DFT results

We ran MS0 on MgSrNF (space group R3m, #160) and found that its E_form is -1.7 eV/atom. When Mg3RhCu2 (space group P4/mmm, #123) is calculated with HSE06 (remark: doubtful: it includes the strain energy of another functional's geometry), the E_form is -0.3 eV/atom. When KLi2Ag2NBr2 (space group R-3m, #166) is calculated with OFR2 (remark: doubtful: it includes the strain energy of another functional's geometry), the E_form is -0.6 eV/atom. We ran r2SCAN on BiAsSeTe2 (space group R-3m, #166) (remark: doubtful: it includes the strain energy of another functional's geometry) and found that its E_form is -0.2 eV/atom. We ran SG4 on Ga4BAs3Sb2 (space group R3m, #160) and found that its E_form is 0.1 eV/atom. When Na2CdZn3AlGaS8 (space group P1) is calculated with LDA, the E_form is -1.0 eV/atom. When RbAuC2 (space group P4/mmm, #123) is calculated with r2SCAN, the E_form is 0.1 eV/atom. We ran RPA@r2SCAN on CaAu2In (space group Fm-3m) and found that its E_form is -0.6 eV/atom. When YRu2Cu2C (space group P4/mmm, #123) is calculated with optPBE-vdW, the E_form is -0.1 eV/atom. When BeCdSnSiP4 (space group I-4, #82) is calculated with LDA (remark: doubtful: it includes the strain energy of another functional's geometry), the E_form is -0.2 eV/atom. When HfMoNb2Ge2 (space group I4mm, #107) is calculated with OFR2 (remark: doubtful: it includes the strain energy of another functional's geometry), the E_form is -0.3 eV/atom. When La4PdAg3 (space group P4/mmm, #123) is calculated with HSE06 (remark: doubtful: it includes the strain energy of another functional's geometry), the E_form is -0.4 eV/atom. We ran LDA on CdHgMg5S7 (space group R3m, #160) (remark: doubtful: it includes the strain energy of another functional's geometry) and found that its E_form is -1.2 eV/atom. When AlInGa4P4Sb2 (space group P1, #1) is calculated with r2SCAN+SOC, the E_form is -0.4 eV/atom. We ran LAK on Ti2Ni3Pd3 (space group C222, #21) (remark: doubtful: it includes the strain energy of another functional's geometry) and found that its E_form is -0.3 eV/atom. When Ag2SnCdCl6 (space group R3, #146) is calculated with LDA, the E_form is -1.1 eV/atom.